Simulation summary

At the ωB97M-V/SMD//B3LYP-D4 with no outer waters level, the aqueous conversion of [Cu(C5H7O2)(H2O)] (distorted T-shaped, singlet, ligand bound by 2 carbonyl O) to [Cu(C5H7O2)(H2O)2] (tetrahedral, singlet, ligand bound by 2 carbonyl O) (balanced by liquid water; ligand, in any protonation state: acetylacetonate) (remark: not checked against measurements) shows a ΔG⦵ at 25 °C of 12.8 kJ mol⁻¹.